Calculated properties

Al3PAs2 (P3m1, No. 156), using the Ga3PAs2 cell parameters by HSE03 => calculated Eg^dir 2.874 eV
rhombohedral perovskite KNbO3 by MS2 => relative energy E_rel (reference: P4mm structure) -1.91 meV/atom
ordered TiSi0.5Ge0.5O4 (Immm, No. 71), under biaxial strain of +0.5% in the (001) plane by PET-MAD-S 1.6 (machine-learned potential) => volume 9.6 Å3/atom
MgCdZnO3 (magnesium cadmium zinc oxide) (Cm, No. 8), under biaxial strain of +1% in the (001) plane by PBEsol => ΔE vs. the undeformed cell 1.026 meV/atom, average in-plane stress (tensile positive) 1.341 GPa
ordered Sn0.5Ge0.25Si0.25 (P3m1, No. 156) by LAK => lowest ω_opt(Γ) (< 0 if imaginary) 48.90 cm-1
Ga2AlAs3 (gallium aluminum arsenide) (P3m1, No. 156), uniaxially strained by +1% along [11-20] by HSE06 => calculated electronic band gap 1.53 eV
intermetallic CoIrAl5 (Cm, No. 8) by PBEsol => mean density of states in a window of roughly ±0.2 eV centred on EF 0.430 states/eV per atom
zincblende Sn0.5Ge0.5, under biaxial strain of -1% in the (110) plane by PBE => volume 29.7 Å3/atom
intermetallic KCoNiIn9 (P-6m2, No. 187), under biaxial strain of -1.2% in the (10-10) plane by TPSS (remark: doubtful: the k-mesh, or the interpolation on it, may be too coarse) => mean density of states in a window of roughly ±0.4 eV centred on EF 0.317 states/eV per atom
intermetallic AgCu2Sn (Pmn21, No. 31) by PBEsol => cell parameter a 4.438 Å, cell parameter along the b axis 5.024 Å, lattice constant c 5.514 Å, D_calc 9.554 g/cc, average nearest-neighbor distance 2.706 Å, shortest Cu–neighbor distance in the first coordination shell 2.685 Å
hexagonal ZnS by r2SCAN => calculated electronic band gap 2.81 eV [experiment: band gap 3.91 eV (2H, 2 K, gap at Gamma)]
TiAs (titanium arsenide) (Fm-3m, No. 225), under biaxial strain of -1.5% in the (001) plane by optB88-vdW => mean density of states in a window of roughly ±0.2 eV centred on EF 0.802 states/eV per atom, mean magnitude of the group velocity on the Fermi surface 4.249 10⁵ m/s, ΔE vs. the undeformed cell 7.514 meV/atom, average in-plane stress (tensile positive) -4.846 GPa